{"formula": "MgIrSn2", "sg": "Cmcm", "xc": "HSEsol", "calculated band gap [eV]": 0.00}
{"formula": "Zr2TiPd2Ni2As4", "sg": "Pm", "case": "-1.5% biaxial strain in the (001) plane", "xc": "LDA", "calculated band gap [eV]": 0.00}
{"formula": "W2CrMo", "sg": "P4/mmm", "xc": "PBEsol", "calculated band gap [eV]": 0.00}
{"formula": "YCoGeSi", "sg": "Cmcm", "xc": "PBEsol", "density of states N(E) averaged over approximately EF ± 0.2 eV [states/eV per atom]": 0.470}
{"formula": "InSbS3", "sg": "P3m1", "xc": "r2SCAN+SOC", "remark": "doubtful: it includes the strain energy of another functional's geometry", "E_f [eV atom⁻¹]": -0.50}
{"formula": "Cd2Hg3ZnSe6", "sg": "Cm", "case": "at 4 GPa", "xc": "PBEsol", "mean atomic volume [Å³ per atom]": 25.9}
{"formula": "PbMgAsO4F", "sg": "C2/c", "xc": "PBEsol", "calculated band gap [eV]": 3.28}
{"formula": "LaRuZn4", "sg": "F-43m", "xc": "PBEsol", "density of states N(E) averaged over approximately EF ± 0.2 eV [states/eV per atom]": 0.625}
{"formula": "Ti2Fe", "sg": "I4/mmm", "case": "+1.5% biaxial strain in the (110) plane, other dimensions held", "xc": "SCAN+rVV10", "density of states N(E) averaged over approximately EF ± 0.2 eV [states/eV per atom]": 1.134, "average vF [10⁵ m/s]": 2.508}
{"formula": "LuVBiO", "sg": "Pmma", "xc": "WC", "total magnetic moment per atom [μB per atom]": 0.00}
{"formula": "Hf6NiBi2", "sg": "P-62m", "xc": "SevenNet-l3i5 (machine-learned potential)", "E_f [eV atom⁻¹]": -0.25}
{"formula": "LiCoF4", "sg": "Cmmm", "xc": "LDA", "remark": "not the ground state", "total magnetic moment per atom [μB per atom]": 0.00}
{"formula": "Zr4Ir4Si3Ge", "sg": "Pm", "case": "-1.5% uniaxial strain along [100]", "xc": "HSE06", "mean atomic volume [Å³ per atom]": 16.0}
{"formula": "AgMgInTe3", "sg": "Cm", "xc": "HSE06", "calculated band gap [eV]": 1.21}
{"formula": "ZrSn2S4Se2", "sg": "C2/m", "case": "-1.5% biaxial strain in the (001) plane", "xc": "r2SCAN0", "calculated smallest direct gap [eV]": 2.273}
{"formula": "LaScO2Se", "sg": "Cmcm", "xc": "HSE06", "calculated smallest direct gap [eV]": 3.224}
{"formula": "LiY2Cu2", "sg": "P4/mbm", "xc": "PET-OMat-S (machine-learned potential)", "E_f [eV atom⁻¹]": -0.18}
{"formula": "rorisite (CaFCl)", "case": "+2.4% biaxial strain in the (001) plane, other dimensions held", "xc": "PET-OMAD-S (machine-learned potential)", "total energy per atom referenced to zero strain [meV atom⁻¹]": 8.005, "mean in-plane stress σ∥ (positive = tensile) [GPa]": 3.011}
{"formula": "CdHfSiO5", "sg": "C2/c", "xc": "r2SCAN", "electron effective mass [m₀]": 0.43}
{"formula": "Fr5BrClI3", "sg": "P-1", "case": "P1 order with 42% unlike pairs", "xc": "r2SCAN", "density ρ [g/cm3]": 4.740, "mean nearest-neighbor separation [Å]": 3.746, "a [Å]": 9.378, "b [Å]": 10.87, "c-axis lattice parameter [Å]": 12.13}
{"formula": "Zr3Se5Te", "sg": "R3", "case": "-4.5% biaxial strain in the (0001) plane, other dimensions held", "xc": "SCAN", "density of states N(E) averaged over approximately EF ± 0.2 eV [states/eV per atom]": 0.117}
{"formula": "La2InO2", "sg": "I4/mmm", "case": "+1.6% biaxial strain in the (001) plane", "xc": "r2SCAN", "a [Å]": 4.108, "c-axis lattice parameter [Å]": 14.41, "density ρ [g/cm3]": 5.802, "mean nearest-neighbor separation [Å]": 2.655, "minimum first-shell coordination distance d_min of In [Å]": 3.772, "d_max from In to its first coordination shell [Å]": 4.146}
{"formula": "Ta2W3N5", "sg": "Amm2", "case": "at 2.5 GPa", "xc": "r2SCAN", "density of states N(E) averaged over approximately EF ± 0.2 eV [states/eV per atom]": 0.371}
{"formula": "B3AlNAs3", "sg": "P3m1", "xc": "HSE06", "density of states N(E) averaged over approximately EF ± 0.2 eV [states/eV per atom]": 0.100}